Simulation summary

crystal & symmetry & case & method & remark & E_form [eV] \\
\hline
Al3TiO6 & R3 & neutral Al vacancy (V_Al) (site 1 of 3), 40-atom cell, from the pure elements & PBE & doubtful: it includes the strain energy of another functional's geometry & 0.6 \\
BST50 (BaSrTi2O6) & Amm2 & neutral O vacancy (V_O) (site 2 of 4), 30-atom cell, from the pure elements & optB88-vdW & doubtful: it includes the strain energy of another functional's geometry & 6.1 \\